First-principles data

At the r2SCAN+U level, hexagonal FeF3 in P6322 shows an enthalpy of formation of -2.62 eV/atom. As measured, FeF3 (trigonal, R-3c) has a formation enthalpy of -1042 kJ/mol.